Calculations on Cd2HgS2Se in P3m1 (+0.8% biaxial strain in the (0001) plane) with PET-OMAD-S (machine-learned potential) yield an atomic volume of 26.2 Å^3/atom.
Calculations on SnSi2 in P6/mmm with PET-MAD-S 1.6 (machine-learned potential) (remark: doubtful: it relaxed to a cell whose proportions differ from the given one's by over 8%) yield an atomic volume of 20.4 Å^3/atom.